Simulation summary

MACE-MPA-0 (machine-learned potential) predicts that InGa<sub>2</sub>Al<sub>3</sub>As<sub>4</sub>BiSb in Cm has a compression modulus of 52 GPa.
PET-MAD-S 1.6 (machine-learned potential) gives Ta5Pt3 in Cmmm a compression modulus of 206 GPa.
rVV10 gives Ti<sub>3</sub>PtSe<sub>8</sub> in P-3m1 a compression modulus of 41 GPa.
HSE12s predicts that Y<sub>2</sub>ZrN<sub>3</sub> in P-3m1 has a compression modulus of 211 GPa.
PET-OMat-S (machine-learned potential) gives YZrTi<sub>2</sub>P<sub>2</sub> in I4mm a compression modulus of 117 GPa.
PET-OMat-S (machine-learned potential) predicts that MgScGa in P6<sub>3</sub>/mmc has a compression modulus of 66 GPa.
r²SCAN predicts that Ba<sub>2</sub>MgCrO<sub>6</sub> in Fm-3m has a compression modulus of 137 GPa.
MACE-MPA-0 (machine-learned potential) predicts that Ag<sub>5</sub>Y in P4/mmm has a compression modulus of 73 GPa.
GGA-PBEsol predicts that CsBe<sub>4</sub>P<sub>3</sub> in P4/mmm has a compression modulus of 57 GPa.
GGA-PBEsol predicts that Li<sub>2</sub>Ba<sub>2</sub>SbAs in P-6m2 has a compression modulus of 36 GPa.
r²SCAN gives Ta<sub>5</sub>Pt in Cmmm a compression modulus of 224 GPa.
GGA-PBEsol gives Ca<sub>2</sub>MgSe<sub>3</sub> in Immm a compression modulus of 55 GPa.
PET-OMat-S (machine-learned potential) gives Zn6S3Se2Te in R3m a compression modulus of 58 GPa.
DFT-LDA predicts that CdSnCl<sub>6</sub> in R-3 has a compression modulus of 39 GPa.
PET-OMAD-S (machine-learned potential) predicts that VSe in P-6m2 has a compression modulus of 147 GPa.
HSE06+D3(BJ) predicts that Ta<sub>2</sub>CTe<sub>2</sub> in R-3m has a compression modulus of 87 GPa.